First-principles data

Compound & Space group & Method & Result \\
\hline
CsRb5Br6 & C2/m & r²SCAN+rVV10 & bulk elastic modulus 15 GPa \\
HfPdAs2 & P4/nmm & r2SCAN & partial DOS of Hf 5d states at EF per eV and Hf atom 0.46; partial DOS of Pd 4d states at EF per eV and Pd atom 0.99; partial DOS of As 4s states at EF per eV and As atom 0.029; partial DOS of As 4p states at EF per eV and As atom 0.40 \\
LaRhPt4 & Cmmm & r2SCAN & La 5d electron count per atom (filled states) 2.0; occupied La 5d band centre relative to EF -3.21 eV; La 4f electron count per atom (filled states) 0.2; occupied La 4f band centre relative to EF -2.09 eV; Rh 4d electron count per atom (filled states) 8.3; occupied Rh 4d band centre relative to EF -2.39 eV \\
Sc3NiRh2 & P4/mmm & r2SCAN & interband contribution to ε2 at 0.5 eV 103; interband contribution to ε2 at 0.75 eV 42; interband contribution to ε2 at 1 eV 26; interband contribution to ε2 at 1.25 eV 20; interband contribution to ε2 at 1.5 eV 13; interband contribution to ε2 at 2 eV 8.8 \\
La3Bi3O11 & Pn-3 & r2SCAN & Bi–O nearest-neighbor distance 2.15 angstrom; La–O nearest-neighbor distance 2.35 angstrom \\
C13H15NO5 & P-1 & r²SCAN+rVV10 & E_hull 191 meV per atom; cohesive energy 4.88 eV/atom; theoretical density 1.49 g/cm^3 \\
Mg4IrAu3 & P4/mmm & r2SCAN & bulk elastic modulus 105 GPa \\
Y2IrGe & P21/m & r2SCAN & reflectance at 450 nm 43 %; reflectance at 550 nm 47 %; reflectance at 633 nm 51 %; reflectance at 650 nm 51 % \\
copper tungsten selenide & P-42m & r²SCAN + SOC & VB split-off energy 0.10 eV; spin splitting of the valence band 14 meV; spin-splitting parameter α of the valence band 0.22 eV Å; spin splitting of the conduction band 34 meV; k-linear conduction-band spin-splitting coefficient 0.43 eV Å \\
La3Rh6Ge5 & Pmmn & r2SCAN & ρλ figure of merit along the worst transport axis 39.6 ×10⁻¹⁶ Ω m² \\
La4Bi2TeSe & P2/m & r²SCAN+rVV10 & La–Se nearest-neighbor distance 3.15 angstrom; La–Bi nearest-neighbor distance 3.22 angstrom; La–Te nearest-neighbor distance 3.23 angstrom \\
SrZrN2 & R-3m & r2SCAN & me* in the ab plane 0.30 m_0; electron effective mass along c 0.28 m_0 \\
Hg3CdCl8 & R-3m & r²SCAN+rVV10 shifted to the HSE06 gap & refractive index n (λ → ∞) 1.98; optical dielectric constant 3.93; real part of the complex refractive index at 589 nm 2.04; long-wavelength refractive-index anisotropy 0.055; birefringence at 589 nm 0.057; Vd 24 \\
Rb3SnBr6 & R-3 & r²SCAN+rVV10 & elastic constant C15 -0.2 GPa \\
C7H3KN2O6 & C2/c & r²SCAN+rVV10 & average Bader volume of K 19.6 Å^3; average Bader volume of C 9.0 Å^3; average Bader volume of O 16.8 Å^3; average Bader volume of N 6.6 Å^3; average Bader volume of H 5.6 Å^3 \\
CsFeGaF6 & C2 & r²SCAN+U & net magnetization 0.44 μB per atom \\